compound  case  theory  remark  result
V_O + 2 F near the amorphous SiO2/amorphous InGaZnO4 interface, model 2  within non-crystalline InGaZnO4, 6.6 Å from interface no. 1  HSE06  one site in one model; a nearby site is lower; a lower state of another sort isn't counted; a lower structure may be missing; not checked against measurements  E_b relative to 2 free F atoms (positive if bound), E_F at the VBM of a-InGaZnO4 5.37 eV; total detachment energy of 2 F to free atoms, Fermi level at midgap of amorphous InGaZnO4 8.00 eV
O-deficient site (V_O) with 2 F added, close to the a-HfO2/a-InGaZn4O7 interface  within non-crystalline InGaZn4O7, 0.9 Å from interface no. 2  HISS  one site in one model; a nearby site is lower; a lower state of another sort isn't counted; a lower structure may be missing; not checked against measurements  E_b relative to 2 free F atoms (positive if bound), E_F at the VBM of a-InGaZn4O7 5.42 eV; total detachment energy of 2 F to free atoms, Fermi level at midgap of amorphous InGaZn4O7 8.82 eV
O-deficient site (V_O) with 2 F added, close to the a-Al2O3/a-InGaZnO4 interface  within non-crystalline InGaZnO4, 1.6 Å from interface no. 2  HISS  one site in one model; not checked against measurements  E_b relative to 2 free F atoms (positive if bound), at fixed charge q = 0 8.94 eV; −ΔE for the capture of 2 free F atoms, E_F at the CBM of a-InGaZnO4 8.94 eV
an O vacancy with added 2 F near the interface of amorphous Al2O3 on amorphous InGaZn4O7  1.9 Å into the amorphous Al2O3 from interface 1  r2SCAN  one site in one model; a lower structure may be missing; not checked against measurements  E_b relative to 2 free F atoms (positive if bound), E_F at the VBM of a-InGaZn4O7 6.52 eV; total detachment energy of 2 F to free atoms, Fermi level at midgap of amorphous InGaZn4O7 7.85 eV; −ΔE for the capture of 2 free F atoms, E_F at the CBM of a-InGaZn4O7 9.17 eV
an O vacancy with added 2 F near the interface of amorphous Al2O3 on amorphous In3GaZn2O8  0.4 Å into the amorphous Al2O3 from interface 2  r2SCAN  one site in one model; a nearby site is lower; a lower state of another sort isn't counted; includes a wider rearrangement of the stack; a lower structure may be missing; not checked against measurements  E_b relative to 2 free F atoms (positive if bound), E_F at the VBM of a-In3GaZn2O8 7.38 eV; total detachment energy of 2 F to free atoms, Fermi level at midgap of amorphous In3GaZn2O8 8.56 eV; −ΔE for the capture of 2 free F atoms, E_F at the CBM of a-In3GaZn2O8 9.74 eV
regular Si-Si bond with added 2 F near the interface of SiO2 on Si(001) (model 3)  in the silicon, 1.6 Å away from interface 1  HSE06  one site in one model; not checked against measurements  E_b relative to 2 free F atoms (positive if bound), at fixed charge q = 0 9.19 eV; binding energy (positive if bound) relative to 2 free F atoms (Fermi level at the VBM of Si) 9.19 eV; binding energy (positive if bound) relative to 2 free F atoms (Fermi level at mid-gap of Si) 9.19 eV; binding energy (positive if bound) relative to 2 free F atoms (Fermi level at the CBM of Si) 9.19 eV
O-deficient site (V_O) with 2 F added, close to the a-HfO2/a-In3GaZn2O8 interface  within non-crystalline HfO2, 0.0 Å from interface no. 2  HSE06  one site in one model; includes a wider rearrangement of the stack; a lower structure may be missing; not checked against measurements  E_b relative to 2 free F atoms (positive if bound), at fixed charge q = +2 5.22 eV; E_b relative to 2 free F atoms (positive if bound), E_F at the VBM of a-In3GaZn2O8 5.22 eV; total detachment energy of 2 F to free atoms, Fermi level at midgap of amorphous In3GaZn2O8 6.21 eV; −ΔE for the capture of 2 free F atoms, E_F at the CBM of a-In3GaZn2O8 8.47 eV
O-deficient site (V_O) with 2 F added, close to the a-HfO2/a-In2O3 interface  within non-crystalline In2O3, 1.3 Å from interface no. 1  HSE06  one site in one model; a nearby site is lower; a lower state of another sort isn't counted; a lower structure may be missing; not checked against measurements  E_b relative to 2 free F atoms (positive if bound), E_F at the VBM of a-In2O3 3.59 eV; total detachment energy of 2 F to free atoms, Fermi level at midgap of amorphous In2O3 5.63 eV; −ΔE for the capture of 2 free F atoms, E_F at the CBM of a-In2O3 7.67 eV